Formula & Symmetry & System & Functional & Remark & Result & measured \\
\hline
hydrogenated amorphous silicon carbonitride (a-SiCN:H, 39 at.% H, Si$_{36}$N$_{22}$C$_{28}$H$_{54}$ cell) & - & one HCl molecule, bottleneck site of one cell, centred 2.03 Å from the nearest atom of the original gas-free glass, encircled by 9 Si, 6 C and 3 N ring atoms, nearest contact hydrogen to carbon at 1.95 Å & r2SCAN+rVV10 & not checked against measurements; the glass is a bond-switching model; for the intact gas, which may also react with the glass; the top is approximate, as no saddle converged & barrier to permeation (highest point of the easiest path through the glass, relative to the free gas) 0.56 eV; barrier to diffusion (highest point of the easiest path through the glass, relative to the lowest site) 0.94 eV; zero-point correction to the barrier to permeation 0.05 eV & - \\
a single Cu adatom on Mo(110) with Ga in a quarter of its top layer & - & - & GGA-PBEsol & not checked against measurements; the added element's arrangement is assumed & hopping diffusion barrier in the easiest direction 0.463 eV; barrier for exchange with a surface atom 0.908 eV & - \\
BiPdSe & P213 & r2SCAN structure & HSE06 + Boltzmann transport with a constant mean free path & not checked against measurements & transverse orbital magnetoresistance Δρ/ρ (averaged over three axes, with field times mean free path at 100 T nm) 1.8 %; transverse orbital magnetoresistance Δρ/ρ (averaged over three axes, with field times mean free path at 1000 T nm) 78 %; longitudinal orbital magnetoresistance Δρ/ρ (averaged over three axes, with field times mean free path at 100 T nm) 1.0 %; longitudinal orbital magnetoresistance Δρ/ρ (averaged over three axes, with field times mean free path at 1000 T nm) 23 % & - \\
InGaZnO4 & P2/m & Ga on Zn's site next to a vacancy of Zn, Ga and Zn ordered in rows, charge 0, spin 1/2, about Cs symmetry, nucleus: Ga with 5 O at 1.88 to 2.05 Å, part of the defect, 4.85 Å from the atom with the most spin & PBEsol on HSE06 geometries & this charge is never the stable one; the isotropic part lacks core polarization & isotropic ⁶⁹Ga hyperfine coupling a -5.16 MHz; axial ⁶⁹Ga hyperfine coupling b (A∥ = a + 2b) 0.24 MHz & - \\
Pca2₁ ZrO$_{2}$ with 6.25% Si on the cation sites & - & σ = 0, single SQS configuration, Zr$_{30}$Si$_{2}$O$_{64}$ & HSE & not checked against measurements; the polar phase is strongly distorted & theoretical band gap (counting any defect levels) 5.51 eV & - \\
(30$\bar{3}$2)[1$\bar{2}$10] STGB in hcp Ru & - & - & r²SCAN & not checked against measurements & work of separation 5.00 J/m² & - \\
cleavage of the Si–H bond in the SiGe cluster model SiH(GeH$_{3}$)F–H by HF in aqueous solution & - & extra explicit waters: 3, etchant: 1 M, mechanism: associative & r2SCAN-D4/SMD//B3LYP-D4 & this method missed its lab check; the change with temperature is unreliable & log10 of the Eyring rate per bond in s⁻¹ (80 °C, 1 mol/L of etchant) 4.9 & - \\
amorphous Si3N4 with 4.3 NH2 and 4.3 NH per nm² & - & reaction [C2H3O2]* + Mo(NtBu)2(NMe2)2 → NMe2* + [C2H3O2]Mo(NtBu)2(NMe2) (Mo(NtBu)2(NMe2)2 = bis(tert-butylimido)bis(dimethylamido)molybdenum) at a full inhibitor layer of acetic acid (bound by AcOH + NH2* → C2H3O2* + NH3; 4.3 per nm²), 1.16 nm² cell, gas at 10 Pa & transition-state theory on r2SCAN+rVV10 & not checked against measurements; an unconfirmed saddle; crowded by its periodic images; its edge-sharing tetrahedra may be unusually reactive; one patch of a glass that a learned potential made; other bonds change too; the slab has a lower form; with estimated vibrations & log10 of the prefactor of the reaction from the adsorbed state in s⁻¹ (250 °C) 10.7; log10 of the rate constant of the reaction from the adsorbed state in s⁻¹ (250 °C) -11.4 & - \\
bare Al(110) following hydrogen adsorption, 2.2 × 10¹⁴ cm⁻² H added & - & reaction 1/2 H2(g) → H(surface), cell area 0.90 nm² & RPBE//r2SCAN+rVV10 & r2SCAN+rVV10 missed its lab check & mean reaction energy (from zero up to this coverage) 0.15 eV; mean reaction energy (from 1.1 per nm² up to this coverage) 0.15 eV & - \\
hydroxylated α-Al2O3(0001), with 15.3 bridging OH per nm² & - & reaction O-H* + O-GaMe2* → (O)2GaMe* + CH4 (later ligand exchange; following O-H* + GaMe3 → O-GaMe2* + CH4; the grafted Ga is bonded to one O and one OH of the surface), 1.37 nm² cell & r2SCAN+rVV10 & - & zero-point correction to the activation barrier -0.14 eV; zero-point correction to the reaction energy (to the separated products) -0.08 eV & - \\
zinc-blende SiGe & - & H–vacancy complex (H$_{\mathrm{i}}$–v$_{\mathrm{Si}}$), an ordered alloy, charge -2, spin 1/2, about Cs symmetry, nucleus: Si with 4 Ge at 2.40 to 2.43 Å, 4.47 Å from the atom with the most spin, mean of 2 alike & PBEsol on HSE06 geometries & - & net spin on the atom (in its Voronoi cell) 0.011 electrons & - \\
gas-phase dissociative ionization e⁻ + CuH(hfac) → Cu(hfac) + H⁺ + 2 e⁻ & - & hfac: hexafluoroacetylacetonato & ωB97M-V//ωB97X-D3(BJ) & not checked against measurements & thermochemical threshold energy at 0 K 15.18 eV & - \\
pristine TiN(100) & - & GaCl3 adsorbed, supercell area of 1.16 nm² & transition-state theory on r2SCAN+rVV10 & not checked against measurements; the adsorbed molecule has a nearly broken bond & Arrhenius activation energy of molecular desorption (250 °C) 3.31 eV; log10 of the prefactor of molecular desorption in s⁻¹ (250 °C) 16.2; log10 of the rate constant of molecular desorption in s⁻¹ (150 °C) -23.3; log10 of the rate constant of molecular desorption in s⁻¹ (250 °C) -15.7; log10 of the rate constant of molecular desorption in s⁻¹ (350 °C) -10.6; log10 of the rate constant of molecular desorption in s⁻¹ (450 °C) -7.0 & - \\
amorphous SiO$_{2}$ structure of typical density obtained via bond-switching moves & - & one triplet O2 molecule, lowest-energy site in one cell, centered 3.15 Å from the nearest atom of the pristine glass, shortest O–O contact 3.14 Å & PBE0-D3(BJ) on r2SCAN+rVV10 geometries & not checked against measurements; the glass is a bond-switching model; the search can miss sites where the gas takes an electron or reacts & solution energy (from the free gas, negative if bound) -0.23 eV & - \\
amorphous ZrSiO4 & - & reaction Zr-O + H2O → Zr-OH + H-O of one molecule with one Zr-O bond, at one 2.12 Å bond picked as typical, with the attacked Zr bonded to 7 O, and the leaving O to 3 Zr at angles of 109° and 132° to the bond, at the transition state & r2SCAN+rVV10 & a learned potential made the glass; other bonds change too; the attacked bond doesn't fully break & distance from the attacked Zr to the leaving O 2.24 Å; distance from the attacked Zr to the molecule's O 2.20 Å; distance from the molecule's O to the transferred H 1.71 Å; distance from the leaving O to the transferred H 0.99 Å & - \\
rutile GeO2 & P42/mnm & Mo on Ge's site & r2SCAN with HSE06 band edges & - & highest stable charge 2 e; lowest stable charge 0.00 e & - \\
gas-phase reaction Ru(CO)4(CNMe) → Ru(CO)3(CNMe) + CO & - & CNMe: methyl isocyanide & a collision-limit estimate on r2SCAN-D4//PBE0-D3(BJ) & not checked against measurements & log10 of an upper bound on the high-pressure rate constant in s⁻¹ (200 °C) 2.5; log10 of an upper bound on the high-pressure rate constant in s⁻¹ (300 °C) 5.3; log10 of an upper bound on the high-pressure rate constant in s⁻¹ (400 °C) 7.2 & - \\
SrAg$_{5}$ & P6/mmm & - & r²SCAN & - & lattice constant a 5.7015 Å; lattice constant c 4.6088 Å & a = 5.68, c = 4.62 Å (D2d) \\
first intermediate in the aqueous cleavage of the Si-O bond of Si(OH)F2-OSiH3 (a cluster model of SiO2) by F⁻ & - & 2 further explicit waters, etchant at 1 mol/L, associative path; at this point: adduct & ωB97M-V/SMD//B3LYP-D4 & - & Si-O Wiberg bond order (bond to the leaving group) 0.66; intrinsic atomic orbital charge on the central Si 2.00 e; intrinsic atomic orbital charge on the leaving O -1.02 e & - \\
AlH(CH$_{3}$)$_{2}$* → Al(CH$_{3}$)$_{2}$* + H* on Al/Ni-terminated NiAl(110) with 8.5 preadsorbed CO per nm² & - & A = 0.94 nm² & rev-vdW-DF2 & this method missed its lab check on clean surfaces' barriers; the products may have a lower form, or attract & reverse activation barrier from the separately adsorbed products 0.45 eV & - \\
isolated Se⁰–Rh⁰ atom pair & - & lowest electronic state found, relative to the separated-atom limit & scalar-relativistic LDA & not checked against measurements & interaction energy (0.3 Å apart) 9433.8 eV; interaction energy (0.35 Å apart) 6296.6 eV; interaction energy (0.4 Å apart) 4415.2 eV; interaction energy (0.45 Å apart) 3178.7 eV; interaction energy (0.5 Å apart) 2259.7 eV; interaction energy (0.6 Å apart) 1213.2 eV & - \\
wet-etch step in which aqueous F⁻ breaks the SiH$_{2}$-Si bond on a Si(100)-like edge of the H-capped Si10 cage & - & direct reaction in 1 M etchant without forming an adduct, 3 extra explicit solvent waters & LC-ωPBE-D3(BJ)/SMD//B3LYP-D4 & this method missed its lab check & Gibbs energy barrier at 25 °C (largest rise from the reactants or any minimum reached first) 116.6 kJ/mol; log10 of the Eyring rate per bond in s⁻¹ (25 °C, 1 mol/L of etchant) -7.6 & - \\
gaseous ZnCl(Me-amd) & - & name: chloro(N,N'-dimethylacetamidinato)zinc & ωB97X-D3(BJ) & - & Zn-Cl distance 2.126 Å; shortest Zn-N distance (center to ligand) 2.006 Å; longest Zn-N distance (center to ligand) 2.011 Å; smallest Cl-Zn-N angle 146 degrees; largest Cl-Zn-N angle 147 degrees; N-Zn-N angle 67 degrees & - \\
transition state of the gas-phase abstraction Ru(C6H6)(chd) + H → Ru(cyclo[CH2CHCHCHCHCH])(C6H6) + H2 & - & doublet path; chd: 1,3-cyclohexadiene & ωB97X-D3(BJ) & - & C-H distance (breaking bond) 1.29 Å; C-H Mayer bond order (breaking bond) 0.55; H-H distance (forming bond) 1.00 Å; H-H Mayer bond order (forming bond) 0.40 & - \\
amorphous In-Ga-Zn-O (In:Ga:Zn = 1:3:6) & - & O atom (bonded to 1 Ga and 3 Zn; 3.16 Å from the defect) at an O vacancy (charge +2; the missing O was bonded to 1 Ga and 3 Zn; nearest metals Zn at 1.9 Å, Zn at 2.4 Å, Ga at 2.8 Å, Zn at 3.0 Å and Zn at 3.1 Å) & r²SCAN & such values missed their lab check; a learned potential made the glass & quadrupole coupling C_Q of ¹⁷O 1.59 MHz; field-gradient asymmetry η 0.85 & - \\
ZrCp(NMe2)3 adsorbed on bare C54-TiSi2(001) & - & coverage 0.64 per nm², intact & rev-vdW-DF2 & not checked against measurements; the thin slab distorts; the surface is metastable, as it has a lower form; at best metastable, as a reacted form is lower in r2SCAN+rVV10 & adsorption energy (negative if bound) -2.31 eV & - \\
gaseous SnH3(tBu) & - & name: (tert-butyl)trihydridotin & B2GP-PLYP-D3(BJ)//ωB97X-D3(BJ) & not checked against measurements; the ion is at best metastable & adiabatic electron affinity -0.47 eV; anion vertical detachment energy 0.83 eV & - \\
isolated La⁰–Bi⁰ atom pair & - & lowest electronic state found, relative to the separated-atom limit & scalar-relativistic MP2 & not checked against measurements & interaction energy (1 Å apart) 399.5 eV; interaction energy (1.1 Å apart) 263.2 eV & - \\
clean copper (111) surface & - & reaction Ru(EtCp)2 → C14H17Ru* + H* (by C-H scission; Ru(EtCp)2 = bis(ethylcyclopentadienyl)ruthenium) at a full inhibitor layer of aniline (bound by aniline → C6H6N* + ½ H2; 5.4 per nm²), less one molecule per cell,, supercell area of 1.48 nm² & r2SCAN+rVV10 & - & reacting C-H distance at the transition state 1.86 Å; reacting H-Cu distance at the transition state 1.93 Å; reacting C-Cu distance at the transition state 2.21 Å & - \\
substitutional C at the W site 1.2 Å below the Si-terminated (112) surface of tetragonal WSi$_{2}$ & - & C displaced from the lattice site after relaxation & rev-vdW-DF2 & this method missed its lab check on pure metals; a host atom moved far off its site; metastable, as a structure with a displaced host atom lies lower; reference state: metastable, as a structure with a displaced host atom lies lower & segregation energy (from the like site 5.1 Å deep, negative if this site is favored) -1.67 eV & - \\
GaN, layered hexagonal, buckling suppressed by constraint, Lu dopant on 8.33% of cation sites & - & in-plane lattice fixed to that of wurtzite (0001) at -1% biaxial strain, one Ga$_{44}$Lu$_{4}$N$_{48}$ special quasirandom structure & r²SCAN & not checked against measurements & energy relative to the wurtzite film 553.4 meV per formula unit & - \\
V_O filled by two H in amorphous In-Ga-Zn-O, In:Ga:Zn = 2:3:1 & - & site-averaged, E$_{F}$ at the CBM, relative to ½O$_{2}$ and ½H$_{2}$ & HSE & a learned potential made the glass; not checked against measurements & formation energy (charge +2) 2.98 eV; formation energy (charge 0) 3.98 eV & - \\